Simulation summary

The (001) surface of rock salt ZrN [Fm-3m, cubic] (slab thickness = 13.8 Å) was studied in vdW-DF, where its density of states within about 0.2 eV of the Fermi level equals 0.291 states/eV per atom.